First-principles data

compound; symmetry; system; functional; result
BaAl₂Si₄S₁₂(110) surface; No. 124; -; r2SCAN+rVV10; surface formation energy 0.26 J/m2
Li₁₅Mg₃N₇; No. 156; -; r²SCAN; volume per atom 10.5 Å³/atom
YCoSi3; I4mm; -; r²SCAN; "rigidity modulus 78 GPa; Young's modulus (Y) 195 GPa"
CoSc10AlTa2Nb10O48; P1; -; r²SCAN; "ρ 5.23 g/cm3; decomposition energy ΔEd (compound minus competing phases) 18 meV/atom; E_coh per atom 6.93 eV per atom"
SnWO4; Pnma; (101) surface; r²SCAN; ionization potential 6.46 eV
AgMoO₃; No. 167; -; r²SCAN; volume per atom 11.6 Å³/atom
Mn₅RhIr₄Pd; No. 129; -; r²SCAN; theoretical electronic band gap 0.00 eV
Al2Ge5O13; P-1; -; r2SCAN+rVV10; "ρ 5.73 g/cm3; decomposition energy ΔEd (compound minus competing phases) 28 meV/atom; E_coh per atom 5.48 eV per atom"
NiAs-type AlAs; P63/mmc; (10-11) surface; r²SCAN; surface formation energy 0.45 J/m2
Rb₂NaPO₄; No. 198; -; r²SCAN; "ρ 3.56 g/cm3; decomposition energy ΔEd (compound minus competing phases) 22 meV/atom; E_coh per atom 4.50 eV per atom"
NaBa₃Cu₅Ag; No. 11; -; r²SCAN; volume per atom 26.7 Å³/atom
ScSbSe3; R3m; -; r²SCAN; high-frequency dielectric constant ε∞ (r2SCAN) 12.13
Li₆Nb₅WOF₃₅; No. 1; -; G0W0 from r2SCAN; theoretical G0W0 band gap 7.84 eV
MnAuS2; R-3m; -; r²SCAN; theoretical electronic band gap 0.00 eV
Cu₅Te₄; No. 166; -; r2SCAN+rVV10; magnetization M 0.00 Bohr magnetons per atom
Na₂Ni₇O₁₄; No. 148; -; r2SCAN+U; formation energy -0.96 eV per atom